Q: What does HSE06 hybrid DFT give for Sn on Si's site next to interstitial F in diamond cubic Si in Fd-3m (charge 0, spin 1/2, about Cs symmetry, nucleus: Sn with 1 F at 2.20 Å and 3 Si at 2.51 Å, part of the defect and with the most spin) (remark: this charge is never the stable one; probably depends on the cell's size)?
A: The net spin on the atom (in its Voronoi cell) is 0.169 electrons, the net s spin on the atom (in its PAW sphere) is 0.025 electrons, the net p spin on the atom (in its PAW sphere) is 0.078 electrons, the net d spin on the atom (in its PAW sphere) is 0.008 electrons and the net f spin on the atom (in its PAW sphere) is 0.001 electrons.